Simulation summary

compound & case & method & remark & initial-state Ga 1s core-level binding energy shift relative to the Ga average in the defect-free film [eV] & Ga 1s binding energy shift without final-state effects, relative to the same atom in the absence of the defect [eV] \\
\hline
In-Ga-O in the amorphous phase (In:Ga at. ratio 3:1) & Ga atom (bonded to 4 O; 3.76 Å from the defect) (the higher in shift of 2 such) at interstitial H (charge -1; as H on metal; nearest metals In at 1.9 Å, In at 2.0 Å, In at 3.2 Å, In at 3.4 Å and In at 3.5 Å) & r2SCAN & not checked against measurements; a learned potential made the glass; usually not the lowest form at this charge; without the cell's charged background, about 0.2 eV higher per unit of positive charge; with the core hole its sign may differ & -0.24 & 0.02 \\
amorphous InGaZnO$_{4}$ cooled from the melt at 3 K/ps & Ga atom (bonded to 4 O; 3.48 Å from the defect) at interstitial H (charge -1; as a hydroxyl; nearest metals Ga at 2.6 Å, Ga at 2.6 Å, Zn at 3.1 Å, Zn at 3.1 Å and Zn at 3.2 Å) & r2SCAN & not checked against measurements; a learned potential made the glass; metals trap two of the electrons, and in HSE06 such forms are almost never as stable as charge +1; includes a lasting rearrangement of the glass; without the cell's charged background, about 0.2 eV higher per unit of positive charge; with the core hole its sign may differ & -0.17 & 0.02 \\